Computed values

- bixbyite In2O3 [Ia-3], interstitial H, charge +1: r2SCAN H–O distance (3rd to 4th nearest O atoms) 2.57 angstrom, spring constant for stretching between hydrogen and the 3rd to 4th closest oxygen atoms -0.4 eV/Å², interatomic distance r_H–In (2nd nearest In) 2.57 angstrom, H–In stretching force constant for the 2nd nearest In atom 1.8 eV/Å², H–In distance (3rd nearest In atom) 2.60 angstrom, H–In bond-stretching force constant k (3rd closest In atom) 1.7 eV/Å²
- monoclinic HfO2 [P21/c], interstitial H, charge -1: HSE06 interatomic distance r_H–O (2nd nearest O) 2.14 angstrom, H–O stretching force constant for the 2nd nearest O atom 3.7 eV/Å², H–O distance (3rd nearest O atom) 2.15 angstrom, H–O bond-stretching force constant k (3rd closest O atom) 3.1 eV/Å², distance between H and its 4th closest O neighbour 2.24 angstrom, spring constant along the line from hydrogen to the 4th closest oxygen atom 2.9 eV/Å²